Computed values

CCrGe₂Zr₂ [#166] by r²SCAN → bulk modulus K 125 GPa